DFT results

At the MACE-MPA-0+D3(BJ) (machine-learned potential) level, Na2Li2ZrSO3 [Cm, monoclinic] shows a VRH shear modulus G of 38.38 GPa, a Hill-averaged Young's modulus of 93.80 GPa, a maximum phonon frequency at Γ (simulation cell) of 610.5 cm^-1, a ν (Hill average) of 0.222, a polycrystalline longitudinal sound velocity of 5.747 km/s and a v_t (polycrystal) of 3.435 km/s. According to MS1, an isolated sheet of MgI2 (magnesium iodide) [R-3m, rhombohedral] (1L) has a conduction-band effective mass of 0.40 mₑ. At the GGA-PBEsol level, K4NaLiP2 [C2/m, monoclinic] shows a conduction-band effective mass of 0.16 mₑ. According to Stillinger-Weber (force field), CdZn3Se2Te2 [R3m] (remark: without LO-TO splitting) has a highest optical phonon frequency at Γ of 311 cm^-1.